hybrid DFT (HSE06) gives YHfB4 (Immm) a density of states within about 0.2 eV of the Fermi level of 0.160 states/eV per atom.

TM predicts that MnNi7 (Fm-3m) (-0.75% biaxial strain in the (001) plane) has a density of states within about 0.2 eV of the Fermi level of 1.032 states/eV per atom, a spin polarisation near the Fermi level of -63.05 % and a largest spin moment on one atom of 3.310 μB.

DFT (PBEsol) gives SrRu2S4O2 (C2) a density of states within about 0.2 eV of the Fermi level of 0.470 states/eV per atom.

SOGGA gives Ba2Mn4PbGe3 (Amm2) a density of states within about 0.2 eV of the Fermi level of 0.548 states/eV per atom, a spin polarisation near the Fermi level of -18.45 % and a largest spin moment on one atom of 2.195 μB.

PBEsol+SOC gives ZrTiPbN2 (Cmcm) (on the lattice of ZrTiPbO2) a density of states within about 0.2 eV of the Fermi level of 0.389 states/eV per atom.

optB88-vdW gives RuPt (P4/mmm) (+5.4% shear strain between [100] and [001]) a density of states within about 0.2 eV of the Fermi level of 1.475 states/eV per atom, a mean Fermi velocity of 4.431 10⁵ m/s, an energy relative to the unstrained cell of 26.04 meV/atom and a shear stress of 10.15 GPa.

WC predicts that VCr3B2 (Fmm2) (+1.6% uniaxial strain along [001]) has a density of states within about 0.2 eV of the Fermi level of 0.835 states/eV per atom.

DFT (LDA) predicts that FePb (P6/mmm) has a density of states within about 0.2 eV of the Fermi level of 1.032 states/eV per atom, a spin polarisation near the Fermi level of -21.39 % and a largest spin moment on one atom of 1.828 μB.

hybrid DFT (HSE06) gives LuPt (Cmcm) (on the lattice of YPt) a density of states within about 0.2 eV of the Fermi level of 0.514 states/eV per atom and a mean Fermi velocity of 6.107 10⁵ m/s.

MS-B86bl gives Zr2AgAl (P4/mmm) (+1% uniaxial strain along [110]) (remark: doubtful: the average over energy may be far from the value at the Fermi level itself, and can even change the other way) a density of states within about 0.2 eV of the Fermi level of 0.802 states/eV per atom.

hybrid DFT (HSE06) predicts that Pb2CuO2F2 (I4/mmm) (on the lattice of Ba2CuO2F2) has a density of states within about 0.2 eV of the Fermi level of 0.101 states/eV per atom.

DFT (r2SCAN) gives B4AlN2As3 (R3m) a density of states within about 0.2 eV of the Fermi level of 0.039 states/eV per atom.